Compound	Symmetry	Case	Functional	Remark	Result
amorphous ternary oxide containing indium and gallium in a mole ratio of 1 to 5	-	O atom (bonded to 3 Ga; 3.41 Å from the defect) at interstitial H (charge -1; as a hydroxyl; nearest metals Ga at 2.3 Å, Ga at 2.5 Å, Ga at 2.6 Å, Ga at 2.7 Å and Ga at 2.7 Å)	LAK on r²SCAN geometries	such values missed their lab check; a learned potential made the glass; metals trap two of the electrons, and in HSE06 such forms are almost never as stable as charge +1; includes a lasting rearrangement of the glass	quadrupole coupling C_Q of ¹⁷O 4.77 MHz
HfZrO$_{4}$ (HZO)	Pc	N-Mg pair (N$_\text{O}$–Mg$_\text{Hf}$), polar orthorhombic phase, Hf and Zr in alternate (001) planes, charge +2, spin 1/2, on the O site with 2 Hf and 1 Zr at a mean 2.11 Å, about C1 symmetry, nucleus: Mg with 6 O at 1.93 to 2.33 Å and 1 N at 2.30 Å, part of the defect, 2.3 Å from the atom with the most spin	HSE06 hybrid DFT	the isotropic part lacks core polarization	principal ²⁵Mg hyperfine value (smallest in size) 1.40 MHz; principal ²⁵Mg hyperfine value (middle in size) 1.57 MHz; principal ²⁵Mg hyperfine value (largest in size) 2.02 MHz
clean NiAl(110) surface	-	ordered monolayer of the thiol C11H22S (R-SH → RS* + ½ H2, R = undec-10-enyl), grafting density 4.33 molecules/nm², 1 per simulation cell	optB88-vdW on rev-vdW-DF2 geometries	not checked against measurements; noisy by about 0.05 eV	work function of the uncoated surface 4.92 eV
monoclinic HfO2	P21/c	N on O's site next to Sr on Hf's site, charge +3, on the O site with 3 Hf at 2.04 to 2.14 Å	r2SCAN meta-GGA	-	Bader charge of O (one atom 1.6 Å from the defect's centre) -0.75 e; Bader charge of O (one atom 1.7 Å from the defect's centre) -0.72 e; Bader charge of Hf (one atom 2.7 Å from the defect's centre) 2.56 e; Bader charge of O (mean over 2 atoms 2.9 Å from the defect's centre, the lower in value of 2 sorts there) -1.33 e; Bader charge of O (one atom 2.9 Å from the defect's centre, the higher in value of 2 sorts there) -1.28 e; Bader charge of O (one atom 3.1 Å from the defect's centre) -1.35 e
Al-site Mn at the coincidence interface of RhAl(110) on O-terminated α-quartz SiO$_{2}$(0001)	-	Γ = 1/1.25 atoms/nm², 10:6 interface supercell, twisted by 0°, SiO$_{2}$ lattice strained 0.9% and -1.1%	r2SCAN meta-GGA	not checked against measurements; an idealized interface, with no sites tried inside the SiO2; the partner has distorted	segregation energy from a substitutional site in bulk RhAl (negative if bound) (most stable site) 0.38 eV
RuTi	Pm-3m	Ag migration by the vacancy mechanism, on Ti's site, paired with a vacancy of Ti	r2SCAN meta-GGA	-	Bader charge of Ag (at the transition state) -0.33 e; magnetic moment of Ag (at the transition state) 0 μB; relaxation volume (at the transition state) 1.5 Å³; shortest Ag-Ru distance (at the transition state) 2.73 Å; shortest Ag-Ti distance (at the transition state) 2.97 Å
interstitial H in a non-crystalline In-Ga-Zn mixed oxide (In:Ga:Zn = 3:1:2 by moles of metal)	-	mean over samples	DD-PBE0 + transition-state theory with r²SCAN prefactors	a learned potential made the glass; the activation energy is too high, to judge by measurements	log10 of the defect's diffusivity in cm²/s (at 100 °C, Fermi level at the conduction band minimum, with trapping at charge -1) -17.6
W atom dissolved interstitially in amorphous TiB$_{2}$	-	largest-void insertion with ionic relaxation, mean of the per-site values	PBEsol on r²SCAN geometries	the same calculation in r2SCAN missed its lab check; a learned potential made the glass; the glass settled further at some sites; single hops understate the barrier to diffusion	barrier of the easiest single hop 2.53 eV
aqueous-phase scission of the silicon–oxygen bond in Si(OSiH$_{3}$)F$_{2}$-OSiH$_{3}$ (a molecular model for SiO$_{2}$) by the HF$_{2}$⁻ ion	-	plus 2 explicit H2O, etchant conc. 1 M, proceeding associatively	ωB97M-V/SMD//B3LYP-D4	this method missed its lab check; in ωB97M-V/SMD it lies below a neighboring minimum, so is no barrier from that side	Gibbs energy of the third transition state relative to the separated reactants (H transfer, 25 °C) 14.1 kJ/mol
α-cristobalite SiO$_{2}$(101) with a single-silanol density of 4.9 nm⁻²	-	band of the symmetric Si-C stretch of CH3 bonded to Si (mixed with the symmetric Si-O stretch of O bonded to two Si; one mode per cell) at the reacting site before the step O-SiMe3* + SiH(NMe2)3 → O-SiH(NMe2)2* + SiMe3(NMe2) (earlier: SiMe3(NMe2) binds at O-H and loses NMe2 as HNMe2), supercell cross-section 1.6 nm²	rev-vdW-DF2	such values missed their lab check in r2SCAN+rVV10; less sure, as it couples to atoms that were held	harmonic wavenumber 579 cm-1
(Er, H) co-doped rutile TiO$_{2}$ (1 Ti-site Er and 1 interstitial H in 16 f.u.)	-	lowest-energy configuration found, relaxed to zero stress, space group P1, parent rutile axes with a ≤ b	PBEsol on r²SCAN+rVV10 geometries	not checked against measurements; the rutile cell can't hold a distortion that may lower it	mean Born effective charge of Ti along a 5.96 e; mean Born effective charge of Ti along b 6.05 e; mean Born effective charge of Ti along c 7.31 e; mean Born effective charge of Er along a 4.44 e; mean Born effective charge of Er along b 4.53 e; mean Born effective charge of Er along c 4.88 e
Al,Ta:Hf$_{0.5}$Zr$_{0.5}$O$_{2}$, orthorhombic Pbcn, 6.25% Al + 6.25% Ta on cation sites	-	in-plane cell vectors of the polar phase's (001) plane scaled by -2% biaxial strain, own orientation of lowest energy, one special quasi-random Hf$_{14}$Zr$_{14}$Al$_{2}$Ta$_{2}$O$_{64}$ cell	r²SCAN+rVV10	not checked against measurements	energy relative to the polar Pca21 film 9.8 meV per formula unit
oxygen-vacancy–fluorine complex near the interface of an amorphous Al$_{2}$O$_{3}$ film on amorphous SiO$_{2}$	-	z = 0.5 Å into amorphous Al$_{2}$O$_{3}$, with z = 0 at interface 2	r2SCAN meta-GGA	one site in one model; includes a wider rearrangement of the stack; a lower structure may be missing; not checked against measurements	binding energy (positive if bound) relative to a free F atom (Fermi level at the VBM of amorphous Al2O3) 4.33 eV; binding energy (positive if bound) relative to a free F atom (Fermi level at mid-gap of amorphous Al2O3) 6.52 eV
Ga atom dissolved interstitially in amorphous Pd$_{80}$Si$_{20}$	-	largest-void insertion with ionic relaxation, mean of the per-site values	RPBE on r²SCAN geometries	not checked against measurements; a learned potential made the glass	solution energy (against bulk Ga) -0.91 eV
ferroelectric Pca21-phase Hf$_{0.5}$Zr$_{0.5}$O$_{2}$ with uncompensated V_O (1.56% of O sites)	-	(111) thin film, in-plane biaxial strain -2%, one Hf$_{16}$Zr$_{16}$O$_{63}$ quasirandom supercell, homogeneous ferroelectric switching along the Pbcm path in which O²⁻ penetrates the cation planes	DFT-LDA	the same calculation in r2SCAN+rVV10 missed its lab check; real films switch at far lower fields	intrinsic coercive field from the path's steepest slope (forward) 16.7 MV/cm; intrinsic coercive field from the path's steepest slope (backward) 15.7 MV/cm
one additional H atom incorporated in an amorphous Ru$_{72}$B$_{28}$ matrix	-	individual cell, minimum-energy site, local environment: Ru at 1.81, 1.88, 1.93, 2.16 Å	r2SCAN meta-GGA	a learned potential made the glass	Bader charge of H -0.17 e; rough partial volume of H 1.7 Å³; largest displacement of a host atom (one of Ru) 0.07 Å
β-gallium oxide	C2/m	P-on-O substitution (P$_\text{O}$), oxygen site having 3 gallium neighbours, mean distance 1.91 Å, excess of spin-up over spin-down worth 1 μB at charge 0 and 0 μB at charge -1	HSE06 hybrid DFT	one charge is never the lowest (negative U); the host also self-traps holes; such values missed their lab check	emission width at 0 K (hole capture at charge -1) 0.48 eV
In-doped Zn$_{2}$SnO$_{4}$ (P$_{4122}$) with 3.12% of the Zn sites substituted (7.7×10²⁰ cm⁻³)	-	neutral dopants periodically arranged on sites of symmetry 2 with 6-fold oxygen coordination, undoped lattice constants from r2SCAN, SOC omitted	TASK on r²SCAN geometries	not checked against measurements; another form is close in energy, and other methods may prefer it	band velocity relative to the undoped band's (corrected for the array's band folding, at the Fermi surface) 1; spectral weight kept by the unfolded band (at the Fermi surface) 98 %; share of the band on In (at the Fermi surface) 1.8 %; share of the band on the replaced atom before doping (at the Fermi surface) 0.5 %
clean C54-TiSi$_{2}$(001) slab	-	surface Ti atom (bonded to 8 Si, and to Al of the adsorbate; level with the adsorbate-free surface's top heavy atom) beside reacted AlHMe2 (split into C2H6Al (on Si and Ti) and H (on Si and Ti)), at a coverage of 0.64/nm²	PBEsol ΔSCF on r²SCAN+rVV10 geometries	its lab check passed, but had no case like this; the thin slab distorts; the surface is metastable, as it has a lower form; its calibration, in a metal, may not carry over; other products may be lower	core-level Ti 2p3/2 binding energy (from the Fermi level, calibrated to one measured line) 453.92 eV
clean ruthenium (10$\bar{1}$0) surface	-	ordered monolayer of the thiol C12H26S (R-SH → RS* + ½ H2, R = dodecyl), grafting density 4.36 molecules/nm², 1 per simulation cell	optB88-vdW on rev-vdW-DF2 geometries	this kind of calculation missed its lab check; such changes were mostly too negative; noisy by about 0.05 eV	change in work function on coating -1.07 eV
monoclinic zirconia	P2$_{1}$/c	C interstitial (C$_\text{i}$), M$_{tot}$ = 1 μ_B at q = +1, M$_{tot}$ = 0 μ_B at q = 0	HISS	one charge is never the lowest (negative U); such values missed their lab check	relaxation energy (charge +1, from the geometry of charge 0) 1.49 eV; Huang Rhys factor (charge +1, from the geometry of charge 0) 30; effective phonon energy (charge +1, along the +1/0 configuration coordinate) 45 meV; relaxation energy (charge 0, from the geometry of charge +1) 1.51 eV; Huang Rhys factor (charge 0, from the geometry of charge +1) 25; effective phonon energy (charge 0, along the +1/0 configuration coordinate) 57 meV
orthorhombic PtSi (platinum silicide)	Pnma	MnP-type phase, cell edges b < a < c, stretched along [010] with zero transverse and shear stresses	GGA-PBEsol	in r2SCAN the structure is unstable, or nearly so, even before it's strained	true tensile stress (at 14.2% tensile strain) 17.6 GPa; true tensile stress (at 15% tensile strain) 17.6 GPa; true tensile stress (at 15.6% tensile strain) 17.4 GPa; true tensile stress (at 16.2% tensile strain) 16.9 GPa; true tensile stress (at 17.5% tensile strain) 14.8 GPa
orthorhombic MgZnO$_{2}$	Pmc2$_{1}$	Ru interstitial (Ru$_\text{i}$), ordered structure, atoms exchanged with the bulk elements	r²SCAN with HSE06 band edges	a lower state may be missing; an unsure finite-size correction; not checked against measurements	formation energy with Fermi level in mid gap 4.14 eV; most stable charge with Fermi level in mid gap 2 e
intact O$_{2}$ molecule in the interstitial space of amorphous In–Ga–Zn oxide (In/Ga/Zn = 1/1/2)	-	at a site beside a void where it rests at charge 0 as a triplet O2 molecule, with O bonded to Zn at 2.38 Å, Zn at 2.41 Å, and O bonded to no metal, Fermi level at the conduction band minimum, against O2 gas	HSE06 (relaxed in HSE06)	a learned potential made the glass; not checked against measurements, and a related check on crystals missed; without dispersion; one site in one model	formation energy (charge 0) 1.77 eV; formation energy (charge -1) 1.12 eV; formation energy (charge -2) 0.35 eV